DFT results

| compound | space group | system | theory | remark | result | lab value |
|---|---|---|---|---|---|---|
| Rh2SbSe8 | P-1 | - | DFT-PBEsol | - | density of states N(E) averaged over approximately E$_F$ ± 0.4 eV 0.400 states/eV per atom | - |
| Ca$_4$Bi$_2$S | Fmmm | - | HSE06+D3(BJ) | - | computed band-gap energy 1.16 eV | - |
| 18R-zinc(II) sulfide | - | substitutional copper impurity at the zinc site (CuZn) (site 6 of 6), dopant: Cu, 16.7% | DFT-PBEsol | - | lattice constant a 3.756 angstrom; c-axis lattice parameter 55.48 angstrom; average distance from the dopant site to its 4 nearest neighbors 2.269 angstrom; relative variation of the volume per atom -2.213 % | - |
| Mo$_2$CB | R-3m | neutral missing boron atom (VB), 28-atom simulation cell | DFT (LDA) | - | avg. 1NN radial relaxation around the defect (+ outward, − inward) 0.093 angstrom; largest displacement of a host atom 0.114 angstrom | - |
| Cs$_2$SnBr$_2$I$_4$(110) | Imm2 | 6.9 Å thin film | RPBE | - | electron affinity χ 4.90 eV | - |
| scandium aluminate (ScAlO$_3$) | R3c | (11-20) slab, 7.6 Å thin film | DFT-PBEsol | - | mean nearest-neighbour (NN) spacing 1.895 angstrom; film thickness (nucleus to nucleus) 6.645 angstrom; minimum nearest-neighbour distance 1.806 angstrom | - |
| CoAl | - | (001) film, about 12 Å thick (on the ordered crystal's own axes), with Ti for the outermost Al | DFT-r2SCAN | - | electron work function 3.84 eV | - |
| ScZr2C3 | I4/mmm | (001) surface, 6.9 Å film | PET-OMAD-S (machine-learned potential) | - | surface formation energy 1.70 J/m² | - |
| lithium fluoride (LiF) | Fm-3m | (110) slab, 21.3 Å thin film | DFT-r2SCAN | - | computed lowest direct bandgap 6.960 eV | bulk LiF (rock salt, Fm-3m): band gap = 13.7 eV (mostly low-temperature values) |
| wurtzite ZnO | P63mc | neutral Zn vacancy, 36-atom cell, Zn-rich | DFT-PBEsol | - | E$_{form}$ 5.45 eV | - |
| BO$_2$N | Pmm2 | free-standing 2D crystal, layer count 1 | PBE+D3(BJ) | - | cleaving energy 0.22 J/m² | - |
| W$_4$Te$_3$Se$_5$ | - | free-standing 2D crystal | PET-OMAD-S+D3(BJ) (machine-learned potential) | - | ΔH$_f$ -0.18 eV per atom | - |
| La2AgCuSb4 | P-4m2 | neutral Cu vacancy, 32-atom cell | DFT-PBE | - | avg. 1NN radial relaxation around the defect (+ outward, − inward) -0.009 angstrom; largest displacement of a host atom 0.040 angstrom | - |
| ZrTaIr2Si2 | Pmn21 | (100) surface, 5.8 Å film | DFT-r2SCAN | - | electron work function 4.59 eV | - |
| Au$_3$In | Pmmn | - | PBE+D3(BJ) | - | density of states N(E) averaged over approximately E$_F$ ± 0.2 eV 0.330 states/eV per atom | - |
| Li$_4$PH(001) | I4$_1$/a | 12.1 Å thin film | DFT-r2SCAN | doubtful | minimum nearest-neighbour distance 1.806 angstrom | - |